{"formula": "Mn4NiSiB2", "sg": "I4/mcm", "xc": "r2SCAN", "magnetic moment [μB per atom]": 1.37}
{"formula": "Nb7B2", "sg": "P4/m, #83", "xc": "r2SCAN", "magnetic moment [μB per atom]": 0.00}